Computed values

[HSE06] monoclinic ZrO2 (P21/c), Sr_Zr-C_O associate, charge +1, spin 1/2, on the O site with 3 Zr at a mean 2.09 Å, about C1 symmetry, nucleus: Sr with 6 O at 2.31 to 2.44 Å and 1 C at 2.54 Å, part of the defect, 2.54 Å from the atom with the most spin (remark: this charge is never the stable one; the isotropic part lacks core polarization): ⁸⁷Sr principal hyperfine coupling constant of smallest magnitude = 0.38 MHz, intermediate-magnitude principal value of the ⁸⁷Sr hyperfine tensor = 3.17 MHz, largest-magnitude principal value of the ⁸⁷Sr hyperfine tensor = 3.35 MHz
[HSE06] HfO2 (Pca21), Sr_Hf-F_O associate, charge 0, spin 1/2, on the O site with 3 Hf at a mean 2.10 Å, about C1 symmetry, nucleus: Sr with 7 O at 2.31 to 3.04 Å and 1 F at 2.44 Å, part of the defect, 2.33 Å from the atom with the most spin (remark: this charge is never the stable one; the electron may be partly the host's own; the isotropic part lacks core polarization): ⁸⁷Sr principal hyperfine coupling constant of smallest magnitude = -12.0 MHz, intermediate-magnitude principal value of the ⁸⁷Sr hyperfine tensor = -12.1 MHz, largest-magnitude principal value of the ⁸⁷Sr hyperfine tensor = -33.2 MHz
[HSE06] A-La2O3, Sr_La-Si_La associate, charge +1, spin 1/2, about C1 symmetry, nucleus: Sr with 6 O at 2.40 to 2.78 Å, part of the defect, 5.51 Å from the atom with the most spin (remark: a lower, rearranged state exists; the isotropic part lacks core polarization): ⁸⁷Sr principal hyperfine coupling constant of smallest magnitude = 0.00 MHz, intermediate-magnitude principal value of the ⁸⁷Sr hyperfine tensor = 0.12 MHz, largest-magnitude principal value of the ⁸⁷Sr hyperfine tensor = 0.13 MHz
[HSE06] antiferrodistortive SrTiO3, Au_Ti, charge -2, spin 1/2, about C1 symmetry, nucleus: Sr with 11 O at 2.55 to 2.91 Å, 3.4 Å from the atom with the most spin (remark: this charge is never the stable one; some of the distortion may be the host's own; the isotropic part lacks core polarization): ⁸⁷Sr principal hyperfine coupling constant of smallest magnitude = 0.60 MHz, intermediate-magnitude principal value of the ⁸⁷Sr hyperfine tensor = 0.66 MHz, largest-magnitude principal value of the ⁸⁷Sr hyperfine tensor = 0.69 MHz
[HSE06] ordered Hf0.5Zr0.5O2 (Pc), Sr_Hf-C_O associate, polar orthorhombic phase, Hf and Zr in alternate (001) planes, charge +1, spin 1/2, on the O site with 2 Hf and 2 Zr at a mean 2.19 Å, about C1 symmetry, nucleus: Sr with 7 O at 2.26 to 3.08 Å, part of the defect, 3.13 Å from the atom with the most spin (remark: this charge is never the stable one; the isotropic part lacks core polarization): ⁸⁷Sr principal hyperfine coupling constant of smallest magnitude = 0.43 MHz, intermediate-magnitude principal value of the ⁸⁷Sr hyperfine tensor = 0.61 MHz, largest-magnitude principal value of the ⁸⁷Sr hyperfine tensor = 0.68 MHz